- ZrSrLi₂Cl₈ in P-1: hybrid DFT (HSE06) computed band gap 4.41 eV
- TbKFr₂I₆ in Fm-3m: hybrid DFT (HSE06) (remark: 4f levels left out) computed band gap 4.34 eV
- NdLiOSe in P4/nmm: hybrid DFT (HSE06) (remark: 4f levels left out) computed band gap 3.57 eV
- ReMgLi₄O₆ in C2: hybrid DFT (HSE06) computed band gap 1.69 eV